Computed values

(101)-oriented α-cristobalite SiO<sub>2</sub> with a single-silanol surface concentration of 4.9 × 10¹⁴ cm⁻², B atom (in BBr2; bonded to 2 Br, and to O of the surface) of the adsorbed product of the step O-H* + BBr3 → O-BBr2* + HBr, at a coverage of 0.61/nm² by r2SCAN+rVV10 (remark: the product may have lower forms) => shortest B–Br bond length 1.91 Å, longest B–Br bond length 1.93 Å, adsorbate–substrate bond distance d(B–O) 1.33 Å, height along the surface normal, measured from the adsorbate-free slab's topmost heavy atom 0.9 Å